First-principles data

hydrogenated amorphous Si network (H12Si108) in which 10% of the atoms are H, reaction Si-H + HCl → Si-Cl + H2 of one molecule with one Si-H bond, at one 1.49 Å bond picked as typical, with the attacked Si bonded to 2 H and 2 Si, and the leaving H to 1 Si by PBE0-D3(BJ) on r²SCAN+rVV10 geometries (remark: not checked against measurements; a learned potential made the glass; some cells of the glass have a lower form) -> initial-state energy (molecule next to the bond) referenced to the free gas and the bare glass 1.31 eV
wurtzite GaN (No. 186), calcium-indium pair (Ca_{Ga}–In_{Ga}), charge +1, spin 1, about Cs symmetry, nucleus: N with 4 Ga at 1.93 to 1.95 Å, 2.89 Å from the atom with the most spin, mean of 2 alike by r²SCAN on HSE06 geometries -> ¹⁴N quadrupole coupling constant e²qQ/h 0.35 MHz, atomic spin population (Voronoi partitioning) 0.067 electrons